W4Se5Te3 (Cm) (uniaxial strain ∥ [010]: +2.4%) was studied in rev-vdW-DF2, where its hole eff. mass (directional harmonic avg.) equals 1.014 m₀, its E_strained − E_unstrained equals 5.816 meV/atom and its longitudinal stress in uniaxial tension (+) or compression (−) equals 3.391 GPa. tetragonal TiCaO3 perovskite (+1.5% [110] uniaxial strain, lateral dimensions fixed) was studied in DFT-HSE06 (remark: doubtful), where its hole eff. mass (directional harmonic avg.) equals 1.758 m₀.